Computed values

LDA run on AlAgSTe (space group I2₁2₁2₁) finished: mean electron mass = 0.17 electron masses
LDA run on AlAgSiTe₂Se₂ (space group C2) finished: mean electron mass = 0.51 electron masses
PBEsol+D3(BJ) run on Cd₃PbTeSSe₂ (space group Cm) finished: volume = 27.7 Å³ per atom
optB88-vdW run on Cs₃KAu₂P₂ (cesium potassium gold phosphide) (space group Pm) (remark: doubtful) finished: mean electron mass = 0.42 electron masses
PET-OMAD-S (machine-learned potential) run on CaAuSb (space group P63mc) finished: shear modulus (Hill average) = 29.74 GPa, Young's modulus (Hill average) = 76.74 GPa, elastic constant C11 = 122.9 GPa, elastic constant C12 = 70.55 GPa, elastic constant C13 = 37.33 GPa, elastic constant C33 = 63.02 GPa
r2SCAN run on Zn3S2Se (space group I-4m2), -0.5% biaxial strain in the (100) plane finished: calculated smallest direct gap = 2.332 eV
LDA+U run on AgGeNO (space group Pmc2₁) finished: calculated band gap = 0.73 eV
r2SCAN+SOC run on BaCdCu₂Zn intermetallic (space group I4̄m2) finished: density of states within about 0.2 eV of the Fermi level = 0.472 states/eV per atom
HSE06 run on SrMgZn intermetallic (space group P4/nmm) finished: energy of formation = -0.16 eV per atom
HSE06 run on InAl2PBi2 (space group P3m1), on the lattice of InAl2PSb2 finished: calculated band gap = 0.00 eV
r2SCAN+rVV10 run on V3Te2 (space group I4/mmm) finished: volume = 19.2 Å³ per atom
r2SCAN+rVV10 run on 2H-vanadium disulfide finished: volume = 17.7 Å³ per atom
r2SCAN run on YSeH (space group P63/mmc) finished: lattice constant a = 3.844 Å, lattice constant c = 7.841 Å, density = 5.589 g/cm³, mean distance to the nearest neighbour = 2.467 Å
PBEsol run on ZrNi₆Al intermetallic (space group P4/mmm) finished: bulk modulus = 198 GPa
SOGGA11 run on Ta₂RhPd intermetallic (space group P4/mmm) finished: energy of formation = -0.43 eV per atom
HSE06 run on Cr2Tl (space group I4/mmm) finished: energy of formation = 1.30 eV per atom
PBEsol+DMFT run on C16 Zr2Ni (space group I4/mcm) finished: largest lasting moment of a d shell in the paramagnet = 0.035 μB, largest instantaneous moment of a d shell = 1.038 μB, mass enhancement of the quasiparticles = 1.049
PBEsol run on Mn₃PtAs (manganese platinum arsenide) (space group P4̄m2) finished: net moment = 0.00 μB per atom
PBEsol+U+SOC run on Ba3CaMg2 (space group P4/mmm) finished: density of states within about 0.4 eV of the Fermi level = 1.157 states/eV per atom
rev-vdW-DF2 run on KRb₃Sr₄Bi₄ intermetallic (space group I4mm) (remark: doubtful: it includes the strain energy of another functional's geometry) finished: energy of formation = -0.71 eV per atom
HSE06 run on Be₂Ge₂P₃Sb (space group C2) finished: calculated smallest direct gap = 1.411 eV, hole mass (harmonic mean over directions) = 0.216 m_e, shear modulus (Hill average) = 62.36 GPa, Young's modulus (Hill average) = 149.3 GPa, Poisson's ratio (Hill average) = 0.197, longitudinal speed of sound in a polycrystal = 6.344 km/s
r2SCAN run on Li2MgHgF6 (space group R3), +2% uniaxial strain along [0001] finished: calculated band gap = 3.60 eV
r2SCAN+rVV10 run on Na₂MoBr₆ (sodium molybdenum bromide) (space group R3̄), -4.5% uniaxial strain along [11-20] finished: lowest optical phonon at the zone centre (negative if imaginary) = 31.01 cm⁻¹
r2SCAN run on HfZrO4 (space group Cmmm), +0.5% biaxial strain in the (100) plane finished: longest distance from Hf to its first shell of neighbours = 2.097 Å, strain normal to the (100) plane = -0.202 %